Formula  Space group  System  Functional  Remark  Surface energy [J/m2]
TiGe2O6  #5  (001) surface, 5.8 Å thin film  MACE-MPA-0 (machine-learned potential)  -  1.28
LaB6  #221  (110) surface, 11.7 Å thin film  PBEsol  -  3.03
Ca2N  #166  (11-20) surface, 3.6 Å thin film  PBE  -  0.80
ZnHgCdTe3  #44  (100) surface, 6.7 Å thin film  RPBE  doubtful: it includes the strain energy of another functional's geometry  0.14
SrSi2  P4332  (001) surface, 8.1 Å film  revPBE  doubtful: it includes the strain energy of another functional's geometry  0.79
Zn5SeTe4  #82  (100) surface, 18.9 Å thin film  PBEsol+U  doubtful: it includes the strain energy of another functional's geometry  0.65
TiLaGe2  #63  (001) surface, 4.1 Å thin film  PET-OMat-S (machine-learned potential)  -  1.14
CeCu2Ge2  I4/mmm  (100) surface, 6.2 Å film  PBEsol  -  1.63
wurtzite AlN  P63mc  (11-20) surface, 6.3 Å film  PET-OMat-S+D3(BJ) (machine-learned potential)  -  2.69
MnP-type NiSi  -  (100) surface, 10.3 Å thin film  LDA  doubtful: it includes the strain energy of another functional's geometry  2.57
AlLiO2  #92  (001) surface, 6.3 Å thin film  LAK  doubtful: it includes the strain energy of another functional's geometry  1.84
KCsSe  #216  (110) surface, 11.3 Å thin film  PBEsol  -  0.18